Calculated properties

r²SCAN+rVV10 predicts that a surface Hf atom (bonded to 4 O and 2 H; 0.9 Å below the adsorbate-free surface's top heavy atom) beside reacted SiH4 (split into SiH3 (on Hf and O) and H (on Hf)) on clean monoclinic HfO₂(001) surface (coverage 0.95 per nm²) (remark: the surface is metastable, as it has a lower form; other products may be lower) has a shortest bond length Hf-O of 1.91 Å, a longest bond length Hf-O of 2.11 Å, a shortest bond length Hf-H of 1.97 Å and a longest bond length Hf-H of 2.21 Å.